Calculated properties

Formula  Case  Theory  Remark  Result
thermal ALD of Ni on Ni(111) from NiCp2, then (CH3)3CNH2  doses: 10 Pa for 2 s then 100 Pa for 10 s, with 5 s purges  a mean-field microkinetic model on optB88-vdW//rev-vdW-DF2 (worse than guessing on published processes)  this model missed its lab check; the model has no sink for the precursor's carbon, so any that stays limits growth; no growth of Ni, with solid C favoured; that may be false, as this functional puts deposition too far uphill  net number of Ni atoms deposited per unit area per cycle at 100 °C 0.00 atoms/nm²; net number of Ni atoms deposited per unit area per cycle at 200 °C 0.00 atoms/nm²; net number of Ni atoms deposited per unit area per cycle at 300 °C 0.00 atoms/nm²; net number of Ni atoms deposited per unit area per cycle at 400 °C 0.00 atoms/nm²
thermal ALD of NiSi on Ni/Si-terminated NiSi(010) (axes b < a < c) from Ni(EtCp)2, then SiCl4, then H2  doses: 10 Pa for 2 s then 100 Pa for 10 s then 100 Pa for 10 s, with 5 s purges  a mean-field microkinetic model on optB88-vdW//rev-vdW-DF2 (worse than guessing on published processes)  this model missed its lab check; growth from the precursor alone may be false; the model has no sink for the precursor's carbon, so any that stays limits growth; self-limited growth, off the film's composition, with solid C favoured; the precursor alone deposits more if its residues can form a compound; growth that counts as self-limited may still rise with the dose  net number of Ni atoms deposited per unit area per cycle at 400 °C 4.8 atoms/nm²; net number of Si atoms deposited per unit area per cycle at 400 °C 0.39 atoms/nm²
thermal ALD of NiAl on Al/Ni-terminated NiAl(110) from Ni(CH2CHCH2)Cp, then AlH3(N(CH3)3)  doses: 10 Pa for 2 s then 100 Pa for 10 s, with 5 s purges  a mean-field microkinetic model on rev-vdW-DF2 (worse than guessing on published processes)  this model missed its lab check; the model has no sink for the precursor's carbon, so any that stays limits growth; the cycles deposit an excess of the co-reactant's metal, with solid Al4C3 favoured; the co-reactant alone keeps depositing its own metal  net number of Ni atoms deposited per unit area per cycle at 100 °C 0.023 atoms/nm²
thermal ALD cycle Ni(Me-amd)2 → Si2Cl6 → H2 for NiSi2 on the Si-terminated (111) face of NiSi2  doses: 10 Pa for 2 s then 100 Pa for 10 s then 100 Pa for 10 s, with 5 s purges, Me-amd: N,N'-dimethylacetamidinate  a mean-field microkinetic model on r2SCAN+rVV10//rev-vdW-DF2 (worse than guessing on published processes)  this model missed its lab check; growth from the precursor alone may be false; the precursor already loosens a ligand as it lands; the model has no sink for the precursor's carbon, so any that stays limits growth; saturation is unsure, as dense layers rebuild the surface; no growth of NiSi2, with solid C favoured; that may be false, as this functional puts deposition too far uphill  net number of Ni atoms deposited per unit area per cycle at 300 °C 0.015 atoms/nm²; net number of Si atoms deposited per unit area per cycle at 300 °C 0.00 atoms/nm²